{"formula": "regular Si-Si bond near the SiO2/relaxed Si0.25Ge0.75(001) interface", "case": "0.4 Å into the Si0.25Ge0.75 from interface 1, at a site bonded to 1 Ge + 1 O + 2 Si", "xc": "r²SCAN", "remark": "one site in one model; shallow levels aren't counted", "charge state with the lowest formation energy at every Fermi level in the Si0.25Ge0.75 gap [e]": 0.00}